Calculated properties

VPt₂ on an AlGaN₂(0001̄) substrate was studied in r2SCAN with HSE06 band edges (remark: this method failed its lab check), where its electron Schottky barrier equals 1.76 eV and its hole Schottky barrier equals 2.43 eV. Within r2SCAN with HSE06 band edges, PdZn on a 3C-SiC(100) substrate (remark: this method failed its lab check) is found to have an electron Schottky barrier of 0.86 eV and a hole Schottky barrier of 1.36 eV. Within r2SCAN+rVV10 with HSE06 band edges, a Co(0001) coating on LaPO₄(001) is found to have an electron Schottky barrier of 3.18 eV. TiMn₂ on a 4H-SiC(0001) substrate was studied in r2SCAN with HSE06 band edges (remark: this method failed its lab check), where its electron Schottky barrier equals 1.50 eV and its hole Schottky barrier equals 1.63 eV. Pt(111) on Sr-ended SrHfO3(101) (orthorhombic perovskite structure) was studied in r2SCAN+rVV10 with HSE06 band edges, where its electron Schottky barrier equals 3.11 eV. Within r2SCAN with HSE06 band edges, YCu₂ on a ZnO(101̄0) substrate (remark: this method failed its lab check) is found to have an electron Schottky barrier of -0.38 eV and a hole Schottky barrier of 2.87 eV. I4/mmm In(101) on F-43m TiPtGe(110) was studied in r2SCAN+rVV10 with HSE06 band edges (remark: this method failed a lab check: a barrier's change between two metals on one substrate), where its electron Schottky barrier equals 0.92 eV and its hole Schottky barrier equals 0.58 eV. Within r2SCAN with HSE06 band edges, HfNi₂Ga on a Si(100) substrate (remark: this method failed its lab check) is found to have an electron Schottky barrier of 0.43 eV and a hole Schottky barrier of 0.68 eV.